RPBE on r2SCAN geometries gives Co diffusion by exchange with a vacancy in hafnium monocarbide (HfC) [#225] (replacing hafnium, with a hafnium-site vacancy as its partner) a magnetic moment of Co (at the transition state) of 0.89 μB. DFT-PBEsol gives a B vacancy defect neighboring C on the B site in h-boron nitride [#194] (at the experimental lattice constant, q = -1, point group Cs) a bond length C-N (the shortest at the defect) of 1.278 Å. ωB97M-V//ωB97X-D3(BJ) predicts that the gas-phase ligand exchange Cu(hfac)(cod) + AlH3 → CuH(cod) + AlH2(hfac) (cod: 1,5-cyclooctadiene, hfac: hexafluoroacetylacetonate) (remark: not checked against measurements) has a transition-state enthalpy at 298 K (relative to the separated reactants, singlet path, step 2 of 2) of -125.0 kJ/mol. rev-vdW-DF2 predicts that HfSSe(S-Hf-Se)/SnS2 on sliding AbC AcB → AbC BaC, HfSSe on top and its atoms listed from the bottom (site order bottom to top, uppercase = anion, coherently strained layers) (remark: not checked against measurements) has a lattice constant of 3.675 Å, a change in the electrostatic potential step (vacuum above minus below) of -44.1 mV and a switchable 2D polarization (half the magnitude of the change in the vertical dipole per area) of 0.195 pC/m. RPBE-D3(0) on r2SCAN+rVV10 geometries predicts that a single Se atom on free-standing graphene with a divacancy whose 4 edge carbons are substituted by O (remark: r2SCAN+rVV10 missed the one such barrier measured; bonds of the sheet break open; partly strain, at r2SCAN+rVV10's lattice constant) has an energy relative to the free atom (at the transition state for passing through) of 0.96 eV. r2SCAN+rVV10//rev-vdW-DF2 predicts that the reaction Al(C2H5)3* → Al(C2H5)2* + C2H5* on Al-terminated Al3Ti(110) precovered with 7.1 Br per nm² (1.4 nm² cell) (remark: the same calculation in rev-vdW-DF2 missed its lab check on clean surfaces' barriers; the surface itself rearranges; the layer has a lower arrangement that the search missed; the search may have missed a lower arrangement of the layer; may include a further rebuilding of the surface; only an estimate, as no saddle converged) has an activation barrier from the adsorbed reactant of 1.37 eV. RPBE//r2SCAN+rVV10 gives the removal of one surface atom as MgBr2(g) on previously adsorbate-free (100) face of MgO loaded with 2.8 HBr per square nanometer (lateral cell area of 1.41 nm²) (remark: not checked against measurements; a rebuilt layer, which a real surface needn't reach; an upper bound) a removal energy (at the easiest site found, with any ligands taken from the surface) of 1.28 eV. ωB97X-D3(BJ) gives the gas-phase reaction Hf(CH3)2Cp2 + Si(OH)3(Si(OH)3) → Hf(Si(OH)3)(CH3)Cp2 + Si(OH)3(CH3) (second reactant: a molecular model of an oxygen vacancy, which is an Si-Si bond; surface modeled: silica) a Hf-C distance (reacting bond in the first reactant) of 2.25 Å, a Hf-C Mayer bond order (reacting bond in the first reactant) of 1.07, a Hirshfeld charge on the Hf in the first reactant of 0.53 e, a Si-Si distance (reacting bond in the second reactant) of 2.32 Å, a Si-Si Mayer bond order (reacting bond in the second reactant) of 0.88 and a Hirshfeld charge on the Si at the reaction site in the second reactant of 0.42 e. r2SCAN with HSE06 band edges gives Cd on the In site in AlInP2 [#115] (growth conditions chosen to minimise the dopant's formation energy, chemical potentials of -0.07 eV (Cd) and -0.49 eV (In) referenced to the elements) (remark: not checked against measurements) a formation energy with Fermi level at valence band top (charge 0) of 1.20 eV, a formation energy with Fermi level at valence band top (charge -1) of 1.34 eV and a formation energy with Fermi level in mid gap of 0.21 eV. PBE0-D4//rev-vdW-DF2 predicts that solid Mg2(dmamp)2(acac)2 (molecular solid, P-1, 1 f.u. per primitive cell) (remark: the same calculation in rev-vdW-DF2 missed its lab check on differences between like compounds; melting and decomposition are ignored; this method overstates metal-organics' vapor pressures, on average over tenfold) has a log10 of the vapor pressure in Pa (25 °C) of -1.5. DFT-r2SCAN gives an O atom (bonded to 4 In; 3.48 Å from the defect) at interstitial H (charge -1; as a hydroxyl; nearest metals Zn at 2.6 Å, In at 2.7 Å, Ga at 3.4 Å, Ga at 3.5 Å and Zn at 3.6 Å) in a-InGaZnO4 at a low density of 5.24 g/cm³ (remark: such values missed their lab check; a learned potential made the glass; metals trap two of the electrons, and in HSE06 such forms are almost never as stable as charge +1; includes a lasting rearrangement of the glass) a quadrupole coupling C_Q of ¹⁷O of 2.27 MHz and a field-gradient asymmetry η of 0.81. rev-vdW-DF2 predicts that a lone gold adatom on the bare (-111) facet of monoclinic-phase ZrO2 (remark: the same calculation in r2SCAN+rVV10 missed its lab check on metal adatoms) has an adsorption energy from the free atom (negative if bound) of -1.097 eV. r2SCAN+rVV10//rev-vdW-DF2 gives CH3OH adsorbed on Rh(111) precovered with 2.5 Me-amd per nm² (1.57 nm² cell, Me-amd: N,N'-dimethylacetamidinate) (remark: the same calculation in rev-vdW-DF2 missed its lab check on clean surfaces; the slab's lower magnetic state isn't used; the clean surface's cell may differ in width; it binds differently on the clean surface) a change in adsorption energy from the clean surface (positive if weaker) of 0.01 eV. LC-ωPBE-D3(BJ)/SMD//B3LYP-D4 predicts that the aqueous cleavage of the Ta-N bond of TaO(OH)2-NHTaO(OH)2 (a cluster model of the oxidised surface of a nitride of Ta) by HO2⁻ (keeping its O-O bond) (3 further explicit waters, etchant at 1 mol/L, a path on which the metal first binds the new group) (remark: this method missed its lab check; includes the metal's uptake of water; the metal may hold too few waters; forms with a further bridge, which can be much lower, were left out) has a Gibbs energy of the first transition state relative to the separated reactants (Ta-O forms, 25 °C) of -149.8 kJ/mol, a Gibbs energy of the first intermediate relative to the separated reactants (with the bond whole and a new group other than water on the metal, 25 °C) of -174.9 kJ/mol, a Gibbs energy of the second transition state relative to the separated reactants (H transfer, 25 °C) of -164.1 kJ/mol, a Gibbs energy of the second intermediate relative to the separated reactants (with the bond whole and a new group other than water on the metal, 25 °C) of -198.3 kJ/mol and a Gibbs energy of the third intermediate relative to the separated reactants (with the bond whole and a new group other than water on the metal, 25 °C) of -213.4 kJ/mol. r2SCAN+rVV10//rev-vdW-DF2 predicts that HCOO on Cp-precovered Ru(0001) (1.3 Cp/nm²) (simulation cell of 1.59 nm² in the surface plane) (remark: the same calculation in rev-vdW-DF2 missed its lab check on clean surfaces; the clean surface's cell may differ in width) has a change in adsorption energy from the clean surface (positive if weaker) of -0.17 eV. HSE06-D3(BJ)//r2SCAN+rVV10 predicts that the reaction SiH2Cl2 → SiH2Cl* + Cl* (dissociative adsorption) on bare Si(100), with buckled dimers (p(2×2)) (1.18 nm² cell) (remark: not checked against measurements) has an adsorption energy before reaction (negative if bound) of -0.59 eV, a reaction energy (from the separated reactants to the product) of -2.50 eV and a reaction energy (from the separated reactants to the product, at the best site found) of -2.55 eV. PBEsol ΔSCF on r2SCAN+rVV10 geometries predicts that a C atom (in C6H5CoO; bonded to O and Co, and to 3 Ti of the surface) of the adsorbed product of the step CoCp(CO)2 → Co(C5H5)(CO)* + CO* on clean Ti(0001) (surface coverage 0.84 nm⁻²) (remark: its lab check passed, but had no case like this; the product may have lower forms) has a core-level C 1s binding energy (from the Fermi level, calibrated to one measured line) of 284.28 eV. RPBE gives a single Co adatom on the Ta(110) surface whose outermost layer is one-quarter Au (remark: not checked against measurements; the added element's arrangement is assumed) a hopping diffusion barrier in the easiest direction of 0.886 eV and a barrier for exchange with a surface atom of 0.564 eV. LAK on r2SCAN geometries gives an O atom (bonded to 3 In and 1 Zn; 3.56 Å from the defect) at an O vacancy with one H 2.0 Å away (charge -1; as H on metal; the missing O was bonded to 3 In and 1 Zn; the metals nearest to the vacant site are Zn at 1.5 Å, In at 2.0 Å, In at 2.3 Å, In at 2.8 Å and In at 3.0 Å) in amorphous In-Zn-O with In:Zn = 1:1 (remark: such values missed their lab check; a learned potential made the glass; it may ionize in a larger cell; metals trap two of the electrons, and in HSE06 such forms are almost never as stable as charge +1; the sign means little, as η is near 1) a quadrupole coupling C_Q of ¹⁷O of 1.37 MHz. r2SCAN+rVV10 gives an m-Hf0.5Zr0.5O2 (001) slab in vacuum (P21/c, 2 cation layers) (Hf and Zr on alternating planes, each surface covered with 2 H2O per 27 Å² cell) (remark: this method missed its lab check) a surface energy (mean of both faces, relative to the crystal and free H2O at 0 K) of -0.06 J/m2. rev-vdW-DF2//r2SCAN+rVV10 predicts that CO on α-cristobalite SiO2(101) with 4.9 NH2/nm² (coverage 0.61 per nm², reacted: CH2NO (with NH2 from the surface, on Si)) (remark: not checked against measurements; the surface is metastable, as it has a lower form; other products may be lower) has a reactive adsorption energy from the gas (negative if exothermic) of -0.56 eV. DFT-r2SCAN gives Bi on the Ta site in tantalum disilicide (TaSi2) [#180] a Bader charge of Bi of 0.37 e, a magnetic moment of Bi of 0 μB, a relaxation volume of 16.6 Å³, a shortest Bi-Si distance of 2.74 Å and a shortest Bi-Ta distance of 3.24 Å. DD-PBE0 on HSE06 geometries predicts that S on the O site neighboring Na on the Zn site in B4 zinc(II) oxide (charge 0, spin 1/2, about C3v symmetry, nucleus: Na with 4 O at 2.13 to 2.54 Å and 1 S at 2.60 Å, part of the defect, 2.6 Å from the atom with the most spin) (remark: this charge is never the stable one; the isotropic part lacks core polarization) has an isotropic ²³Na hyperfine coupling a of -10.4 MHz and an axial ²³Na hyperfine coupling b (A∥ = a + 2b) of 4.70 MHz. harmonic transition-state theory on RPBE//rev-vdW-DF2 predicts that H loss from SiHCl3* to give SiCl3* and H* on the Si-terminated (110) facet of Mo3Si already carrying 16.3 O adatoms per nm² (simulation cell of 1.35 nm² in the surface plane) (remark: the surface itself rearranges; counts from the reactant's rearranged layer; the top may be too high, as its layer is in a higher form than the reactant's; the search may have missed a lower arrangement of the layer; may include a further rebuilding of the surface; only an estimate, as no saddle converged; may be too fast, as any rise to the separated fragments isn't counted) has a log10 of the reaction probability per collision from the gas (300 °C, if the layer doesn't block it) of -18.6.